DFT results

Fe2 Se3 V1 (space group P21/m) was studied in r2SCAN+rVV10, where its magnetic moment equals 0.00 μB per atom.

Cl4 Cu2 Mn1 (space group Cmmm) was studied in r2SCAN+U, where its magnetic moment equals 0.00 μB per atom.

Within DFT-r2SCAN, Zr3Co2Cu3 (space group P-62m) is found to have a magnetic moment of 0.00 μB per atom.

Within DFT-r2SCAN, Be1 Ce2 S4 (space group P21/m) is found to have a magnetic moment of 0.00 μB per atom.

Ba1 O6 Rh1 Te1 (space group P312) was studied in DFT-r2SCAN, where its magnetic moment equals 0.00 μB per atom.

Cr1 Fe12 Ge3 (space group Pm-3m) was studied in DFT-r2SCAN, where its magnetic moment equals 1.67 μB per atom.

Within r2SCAN+U, Mn2 O16 P5 (space group P2/c) is found to have a magnetic moment of 0.30 μB per atom.

Within r2SCAN+U, F7 Tl4 V1 (space group C2/m) is found to have a magnetic moment of 0.00 μB per atom.

CrW2Te2Se4 (space group Pc) was studied in r2SCAN+rVV10, where its magnetic moment equals 0.00 μB per atom.

Within DFT-r2SCAN, Ti3Co5P4 (space group Pm) is found to have a magnetic moment of 0.32 μB per atom.

F2 O1 Ru1 (space group P21) was studied in DFT-r2SCAN, where its magnetic moment equals 0.00 μB per atom.

Within DFT-r2SCAN, CeBS3 (cerium(III) thioborate) (space group Pna21) is found to have a magnetic moment of 0.20 μB per atom.

Within DFT-r2SCAN, SrY4Mg5 (space group P4/mmm) is found to have a magnetic moment of 0.03 μB per atom.

F4 Fr1 Mo1 (space group P4/mbm) was studied in r2SCAN+U, where its magnetic moment equals 0.00 μB per atom.

Cr3 Fr1 S5 (space group C2/m) was studied in DFT-r2SCAN, where its magnetic moment equals 0.33 μB per atom.

LiCrSnF6 (space group P312) was studied in r2SCAN+U, where its magnetic moment equals 0.33 μB per atom.